Simulation summary

PBEsol predicts that Fe2Co3Pt3 [P-4m2] has a density of states within about 0.2 eV of the Fermi level of 0.833 states/eV per atom, a spin polarisation near the Fermi level of -44.80 % and a largest spin moment on one atom of 2.907 μB. PET-OMat-S (machine-learned potential) predicts that ordered MoSi0.5Ge1.5 [Pm] (+3% (001) biaxial strain) has an energy relative to the unstrained cell of 24.63 meV/atom and a mean in-plane stress, positive in tension of 8.043 GPa. MACE-MPA-0+D3(BJ) (machine-learned potential) predicts that BiSbSeTe2 [R3m] has a formation energy of -0.27 eV/atom. PBEsol predicts that ZrTi2PdSi4 [Pmmm] has a density of states within about 0.2 eV of the Fermi level of 0.635 states/eV per atom.